Compound & Space group & System & Theory & Remark & Result \\
\hline
alpha-quartz SiO₂ & - & Sn–S complex (Sn(Si)–S(O)), net spin 0 μB at charge +2 and 1 μB at charge +1, in a metastable form at charge +2 & HSE06 & it has rearranged away from the named sites; one charge is never the lowest (negative U); other motions may carry the capture; the carrier moves to other atoms on the way, and a lower barrier may exist; one vibration describes it poorly; from an extrapolated curve; such barriers missed their lab check, and real ones can be far lower & Marcus capture barrier (electron capture at charge +2) 1.84 eV \\
m-ZrO₂ & - & Sc–Ge complex (Sc(Zr)–Ge(Zr)), charge 0, spin 1/2, about C1 symmetry, nucleus: Sc with 6 O at 2.05 to 2.28 Å, part of the defect, 2.85 Å from the atom with the most spin & r²SCAN on HSE06 geometries & a lower, rearranged state exists & net spin on the atom (in its Voronoi cell) 0.003 electrons \\
hexagonal La₂O₃ & P3̄m1, no. 164 & Y incorporated on the La sublattice (Y(La)), charge -1, spin 1/2, about Cs symmetry, nucleus: La with 7 O at 2.37 to 2.86 Å, with the most spin & DD-PBE0 on HSE06 geometries & the defect's images may have set the spin's place & net spin on the atom (in its Voronoi cell) 0.087 electrons \\
amorphous indium gallium zinc oxide with an atomic ratio of In:Ga:Zn = 1:1:2 & - & O atom (of a hydroxyl; neighbours Ga at 1.87 Å (which has 4 O), In at 2.16 Å (5 O); H at 1.006 Å; 1.01 Å from the defect) at interstitial H (charge +1; as a hydroxyl; nearest metals Ga at 2.5 Å, Zn at 2.6 Å, Ga at 2.7 Å, In at 2.7 Å and In at 2.8 Å), 1 eV broadening, energy scale calibrated to ZnO's measured peak & r²SCAN with half a core hole & such values missed their lab check; a learned potential made the glass; includes a lasting rearrangement of the glass & onset of the O K-edge absorption (where the cross-section reaches 0.25 Mb) 533.14 eV; centroid of the O K-edge absorption (over 528 to 548 eV) 540.50 eV; peak energy of the O K-edge absorption (1st of 3 peaks) 536.6 eV; peak energy of the O K-edge absorption (2nd of 3 peaks) 538.2 eV; peak energy of the O K-edge absorption (3rd of 3 peaks) 541.3 eV \\
ferroelectric orthorhombic HfO₂ & - & Y–C complex (Y(Hf)–C(O)), in its lowest form at each charge & HSE06 & not checked against measurements & relaxation volume (charge 0) 9.9 Å³ \\
Ga impurity at the Sigma 3 (111) symmetric tilt boundary about [11̄0] in bcc Mo & - & one solute atom per 0.69 nm² & r2SCAN & this method missed its lab check & segregation energy from a substitutional site in bulk Mo (negative if bound) (most stable site) -0.60 eV \\
wurtzite AlN(0001) slab between two HfN(110) contacts held at equal potential & - & 8 cation planes thick, rock-salt HfN strained to fit the film, abrupt single-domain model & LDA on r²SCAN+rVV10 geometries & not checked against measurements & out-of-plane electric field in the film (negative if it opposes the polarization) -5.8 MV/cm \\
O vacancy near the interface between monoclinic HfO₂(001) and amorphous SiO₂, HfO₂ on top & - & 6.0 Å into the amorphous SiO2 from interface 1, total charge 0, reaction: Si-Si + NH3 → Si-NH2 + H-Si & r2SCAN & one path at one site in one model; not checked against measurements & energy of the initial state relative to the neutral site alone and NH3 in the gas 0.02 eV; energy of the transition state relative to the neutral site alone and NH3 in the gas 1.92 eV; energy of the final state relative to the neutral site alone and NH3 in the gas -0.33 eV \\